## ordered Sb₂Se₀.₅S₂.₅ (Cm, #8), nanosheet, 1-layer slab
r²SCAN+D4 results
computed band gap E_g: 0.92 eV